{"compound": "SiCl3CH3(ads) on Mo(110)", "method": "r2SCAN+rVV10//rev-vdW-DF2", "remark": "the same calculation in rev-vdW-DF2 missed its lab check on binding energies", "ΔG_ads (harmonic approximation, 200 °C, 10 Pa) [eV]": 0.41, "ΔG_ads (harmonic approximation, 300 °C, 10 Pa) [eV]": 0.65, "ΔG_ads (harmonic approximation, 400 °C, 10 Pa) [eV]": 0.89}